DFT results

tetragonal Mg5Cd2Ga (space group I4/mcm), (110) face
functional: DFT (r2SCAN)
surface energy: 0.7 J/m^2

tetragonal ordered BeSe0.2S0.8 (space group I-4m2), temperature: 300
functional: DFT (r2SCAN)
maximum directional lattice thermal conductivity at room temperature from the Boltzmann transport equation with r2SCAN: 88.54 W/(m K)
Tr(κL)/3 of the isotopically pure material at room temperature (BTE, r2SCAN functional): 82.53 W/(m K)
r2SCAN BTE 4ph share of heat-carrying phonon scattering at room temperature: 4.2 %
phonon mean-free-path at a normalised accumulated thermal conductivity of 0.5 at room temperature (Peierls–Boltzmann equation, r²SCAN): 156.6 nm
phononic thermal conductivity κph parallel to the crystallographic a axis at room temperature from the BTE at the r2SCAN level: 88.54 W/(m K)
BTE-calculated b-direction phonon thermal conductivity κph at room temperature in r2SCAN: 88.54 W/(m K)

cubic Lu4C3 (space group I-43d), carriers: holes
functional: HSE06 with spin-orbit coupling where it matters, at 300 K
m*_DOS,h (HSE06): 0.43 m₀

orthorhombic potassium cuprate(III) (KCuO2) (space group Cmcm), temperature: 300
functional: r2SCAN+U
maximum directional κL at room temperature from the r2SCAN+U phonon Boltzmann transport equation: 13.25 W/(m K)
r2SCAN+U BTE mean phonon thermal conductivity at room temperature neglecting phonon-isotope scattering: 6.32 W/(m K)
four-phonon scattering fraction for heat-carrying modes at room temperature from the Boltzmann transport equation with r2SCAN+U: 15.0 %
r2SCAN+U BTE phonon MFP at 50% thermal conductivity accumulation at room temperature: 8.2 nm
BTE-calculated LTC along the a axis at room temperature using r2SCAN+U: 2.12 W/(m K)
lattice contribution to the thermal conductivity along b at room temperature (Peierls–Boltzmann equation, r2SCAN with a Hubbard U correction): 3.32 W/(m K)

KNaCu6S4 (space group Cm), (001) surface
functional: r2SCAN+rVV10
remark: may be polar
surface energy: 0.6 J/m^2

V4N5 (space group P63/mmc), (10-18) surface
functional: DFT (PBEsol)
surface energy: 2.8 J/m^2

YB2C2 (space group Pbam), spin-orbit: if heavy
functional: anisotropic Eliashberg theory in r2SCAN
Tc (anisotropic Eliashberg, r2SCAN, any SOC correction included): 0.2 K

rhombohedral As2Te2S (space group R-3m)
functional: HSE06+D3
static εr: 257

tetragonal AgZnAuSiTe4 (space group I-4)
functional: hybrid DFT (HSE06)
magnetic moment: 0.0 Bohr magnetons per atom

monoclinic LuS2 (space group C2/m), temperature: 300
functional: DFT (r2SCAN)
maximum directional lattice thermal conductivity at room temperature from the Boltzmann transport equation with r2SCAN: 6.64 W/(m K)
Tr(κL)/3 of the isotopically pure material at room temperature (BTE, r2SCAN functional): 4.83 W/(m K)
r2SCAN BTE 4ph share of heat-carrying phonon scattering at room temperature: 15.9 %
phonon mean-free-path at a normalised accumulated thermal conductivity of 0.5 at room temperature (Peierls–Boltzmann equation, r²SCAN): 19.5 nm
phononic thermal conductivity κph parallel to the crystallographic a axis at room temperature from the BTE at the r2SCAN level: 1.52 W/(m K)
BTE-calculated b-direction phonon thermal conductivity κph at room temperature in r2SCAN: 6.37 W/(m K)

Ni5Be4Si4 (space group P-43m)
functional: isotropic Eliashberg theory in r2SCAN
Tc (isotropic Migdal–Eliashberg): 6.2 K

rhombohedral bismuth manganite (BiMnO3) (space group R3)
functional: r2SCAN+U
volume: 12 A^3/atom

hexagonal Au4Ga3RhO8 (space group P6_3/mmc)
functional: DFT (r2SCAN)
volume: 12 A^3/atom

cubic SiB2S3 (space group Im-3)
functional: hybrid DFT (HSE06)
formation enthalpy: -0.5 eV atom⁻¹

orthorhombic K2InGaSn4 (space group P2_12_12_1), (012) face
functional: r2SCAN+rVV10
remark: may be polar
surface energy: 0.6 J/m^2

monoclinic La5Bi2O12 (space group C2/m)
functional: DFT (r2SCAN)
density: 6.84 g/cc
ΔE vs. competing phases: 83 meV/atom
cohesive energy (E_coh): 5.86 eV atom⁻¹
DOS at EF: 0.12 per eV per atom

K2PdTe (space group Cmcm)
functional: hybrid DFT (HSE06)
formation enthalpy: -0.9 eV atom⁻¹

hexagonal VMoN2 (space group P-6m2)
functional: DFT (r2SCAN)
formation enthalpy: -0.9 eV atom⁻¹

cubic RhAsSe (space group P2_13), temperature: 300
functional: DFT (r2SCAN)
maximum directional lattice thermal conductivity at room temperature from the Boltzmann transport equation with r2SCAN: 26.61 W/(m K)
Tr(κL)/3 of the isotopically pure material at room temperature (BTE, r2SCAN functional): 28.65 W/(m K)
r2SCAN BTE 4ph share of heat-carrying phonon scattering at room temperature: 4.6 %
phonon mean-free-path at a normalised accumulated thermal conductivity of 0.5 at room temperature (Peierls–Boltzmann equation, r²SCAN): 67.6 nm
phononic thermal conductivity κph parallel to the crystallographic a axis at room temperature from the BTE at the r2SCAN level: 26.61 W/(m K)
BTE-calculated b-direction phonon thermal conductivity κph at room temperature in r2SCAN: 26.61 W/(m K)

rhombohedral PbBiAuS3 (space group R3m)
functional: hybrid DFT (HSE06)
calculated smallest direct gap: 2.00 eV

rhombohedral LaGe3Sb3Se9S3 (space group R3c)
functional: DFT (r2SCAN)
shear modulus: 20 GPa
Young's modulus of elasticity: 50 GPa

tetragonal BeGa2S4 (space group I-4)
functional: hybrid DFT (HSE06)
calculated band-gap energy: 3.9 eV

orthorhombic tellurium dioxide (TeO2) (space group Pnma), (001) face
functional: DFT (r2SCAN)
surface energy: 0.1 J/m^2

orthorhombic KAgS (space group Cmcm)
functional: r2SCAN+rVV10
incompressibility: 21 GPa